First-principles data

| Crystal | Space group | Functional | Remark | Highest Γ-point phonon frequency [cm^-1] |
|---|---|---|---|---|
| magnesium mercury oxide (Mg2HgO3) | P42/mmc | DFT-PBEsol | without LO-TO splitting | 642 |
| CuGe4SSe4 | R3m | DFT-PBEsol | without LO-TO splitting | 320 |